Computed values

| compound | case | method | remark | result |
|---|---|---|---|---|
| β-phase Si3N4(0001) covered by 6.0 OH and 6.0 NH per nm² | reaction O-H* + Hf(NO3)4 → O-Hf(NO3)3* + HNO3, 1.50 nm² cell, gas at 10 Pa | transition-state theory on HSE06-D3(BJ)//r²SCAN+rVV10 | r2SCAN+rVV10 missed its lab check on sticking probabilities; includes a surface proton's move; the slab has a lower form | log10(r_net / s⁻¹) per site at 150 °C, competing reactions neglected 0.2; log10(r_net / s⁻¹) per site at 250 °C, competing reactions neglected 2.3; log10(r_net / s⁻¹) per site at 350 °C, competing reactions neglected 1.6; log10(r_net / s⁻¹) per site at 450 °C, competing reactions neglected 1.0 |
| bare Mo(110) surface | reaction C4H10N* → C4H8 + NH2* at a full inhibitor layer of butylamine (bound by BuNH2 → C4H10N* + ½ H2; 5.9 per nm²), 1.54 nm² cell | transition-state theory on r²SCAN+rVV10 | this method missed its lab check on layers' densities and losses; a lower path may exist; the loss may only thin the layer; with estimated vibrations | log10(r_net / s⁻¹) per site at 150 °C, competing reactions neglected -6.6; log10(r_net / s⁻¹) per site at 250 °C, competing reactions neglected -2.1; log10(r_net / s⁻¹) per site at 350 °C, competing reactions neglected 0.9; log10(r_net / s⁻¹) per site at 450 °C, competing reactions neglected 2.9 |
| amorphous SiO2 surface bearing 4.1 OH groups per nm² | reaction O-[C3H9Si]* + RuCp2 → O-Ru(C5H5)* + [C3H9Si]C5H5 (RuCp2 = bis(cyclopentadienyl)ruthenium) at a full inhibitor layer of (dimethylamino)trimethylsilane (bound by SiMe3(NMe2) + H* → SiC3H9* + C2H7N; 2.8 per nm²), 1.45 nm² cell, gas at 10 Pa | transition-state theory on HSE06-D3(BJ)//r²SCAN+rVV10 | not checked against measurements; a higher saddle may lie on the way; one patch of a glass that a learned potential made; the slab has a lower form; with estimated vibrations | log10(r_net / s⁻¹) per site at 150 °C, competing reactions neglected -46.6; log10(r_net / s⁻¹) per site at 250 °C, competing reactions neglected -37.8; log10(r_net / s⁻¹) per site at 350 °C, competing reactions neglected -31.9 |
| pristine TiN(100) | reaction [C6H6N]* + WF6 → F* + [C6H6N]WF5 at a full inhibitor layer of aniline (bound by aniline → C6H6N* + ½ H2; 4.5 per nm²), 1.78 nm² cell, gas at 10 Pa | transition-state theory on r²SCAN+rVV10 | not checked against measurements; from a constrained structure, not a true saddle; in the adsorbed product the ligand only bridges to the surface; other bonds change too; the top may be a constrained point on the way into the layer; with estimated vibrations | log10(r_net / s⁻¹) per site at 250 °C, competing reactions neglected -10.7; log10(r_net / s⁻¹) per site at 400 °C, competing reactions neglected -8.2; log10(r_net / s⁻¹) per site at 550 °C, competing reactions neglected -6.6 |